compound	space group	functional	remark	computed band gap [eV]
Ag2HgSeSiTe3	Cm	G0W0 with spin-orbit coupling	-	0.91
Cd2P2SeSr2	R-3m	r2SCAN meta-GGA	-	1.47
LiO4Rb2Ta	C222_1	r2SCAN meta-GGA	-	4.52
Cl2Er	F-43m	HSE06 hybrid DFT	4f levels left out	0.00
I4Mg3SnTe2	R-3m	G0W0 with spin-orbit coupling	-	1.46
CaCsH5Rb2	Immm	G0W0 with spin-orbit coupling	-	5.68
SrCaLa2Sb2Te2	I4/mmm	r2SCAN meta-GGA	without spin-orbit coupling	0.24
Cl9KNb2	P6_3/mmc	evGW0	-	2.34